rhombohedral RaPtCl$_{6}$ (No. 166), under biaxial strain of +0.75% in the (0001) plane
functional: PET-MAD-S 1.6 (machine-learned potential)
strain-induced change in total energy: 0.268 meV atom⁻¹
half-trace of the in-plane stress tensor (compression negative): 0.208 GPa

orthorhombic La$_{2}$NiCuSi$_{4}$ (No. 38), under biaxial strain of +2.4% in the (001) plane
functional: MACE-MPA-0 (machine-learned potential)
strain-induced change in total energy: 9.547 meV atom⁻¹
half-trace of the in-plane stress tensor (compression negative): 3.373 GPa

LiNbFeSn (F-43m), +1% biaxial strain in the (001) plane, other dimensions held
functional: r2SCAN
strain-induced change in total energy: 2.966 meV atom⁻¹
half-trace of the in-plane stress tensor (compression negative): 3.537 GPa

SnSSe (P63mc), +3% biaxial strain in the (0001) plane
functional: LDA
strain-induced change in total energy: 17.04 meV atom⁻¹
half-trace of the in-plane stress tensor (compression negative): 3.728 GPa

monoclinic YScTaNbO$_{8}$ (No. 3), uniaxial strain ∥ [100]: +1%
functional: PBEsol
strain-induced change in total energy: 0.626 meV atom⁻¹
σ (uniaxial, tension positive): 1.648 GPa

tetragonal TaP (tantalum phosphide) (No. 109), under biaxial strain of +3% in the (100) plane
functional: r2SCAN
strain-induced change in total energy: 29.63 meV atom⁻¹
half-trace of the in-plane stress tensor (compression negative): 10.02 GPa

orthorhombic Nb$_{5}$Ag (No. 65), uniaxial strain ∥ [001]: +1.6%
functional: SevenNet-l3i5 (machine-learned potential)
strain-induced change in total energy: 0.680 meV atom⁻¹
σ (uniaxial, tension positive): 0.752 GPa

trigonal Sn$_{3}$S$_{3}$Se$_{2}$Te (No. 156), under biaxial strain of -0.8% in the (0001) plane
functional: rev-vdW-DF2
strain-induced change in total energy: 1.333 meV atom⁻¹
half-trace of the in-plane stress tensor (compression negative): -0.927 GPa

scheelite lutetium orthovanadate, under uniaxial strain of +3% in the [110] direction, other dimensions fixed
functional: PET-MAD-S 1.6 (machine-learned potential)
strain-induced change in total energy: 7.801 meV atom⁻¹
σ (uniaxial, tension positive): 7.151 GPa

Zn8S5Se2Te (P3m1), +1.5% biaxial strain in the (0001) plane
functional: Stillinger-Weber (force field)
strain-induced change in total energy: 5.190 meV atom⁻¹
half-trace of the in-plane stress tensor (compression negative): 2.513 GPa

Hg8SeTe7 (Pmm2), -2.4% biaxial strain in the (001) plane
functional: Stillinger-Weber (force field)
strain-induced change in total energy: 6.057 meV atom⁻¹
half-trace of the in-plane stress tensor (compression negative): -1.231 GPa

Au4Ag2Cd3 (C2/m), -1.6% biaxial strain in the (010) plane
functional: HSE12s
remark: doubtful: the k-mesh, or the interpolation on it, may be too coarse
strain-induced change in total energy: 5.186 meV atom⁻¹
half-trace of the in-plane stress tensor (compression negative): -2.974 GPa

orthorhombic Zr$_{3}$Nb$_{3}$Ir$_{2}$ (No. 25), +2.25% [100]/[001] shear strain
functional: CHGNet 0.3.0 (machine-learned potential)
strain-induced change in total energy: 0.992 meV atom⁻¹
shear stress component: 0.761 GPa

tetragonal Sr$_{3}$Ge$_{2}$O$_{7}$ (No. 139), uniaxial strain ∥ [110]: +3%
functional: rigid-ion Morse (force field)
strain-induced change in total energy: 7.714 meV atom⁻¹
σ (uniaxial, tension positive): 6.484 GPa

Cr8Co (I4/mmm), +2.4% uniaxial strain along [100], other dimensions held
functional: MEAM (force field)
strain-induced change in total energy: 5.775 meV atom⁻¹
σ (uniaxial, tension positive): 6.314 GPa

4H-germanium, +1.5% [0001]/[11$\bar{2}$0] shear strain
functional: r2SCAN
strain-induced change in total energy: 0.768 meV atom⁻¹
shear stress component: 0.703 GPa